First-principles data

We ran HSE06 on MgHgZn3Se5 (R3m, no. 160) (on the lattice of MgHgZn3S5) and found that its calculated energy gap is 1.70 eV.